First-principles data

monoclinic WO2 [P21/c] by GGA-PBE -> mean distance from W to its 7 nearest neighbours 2.090 Å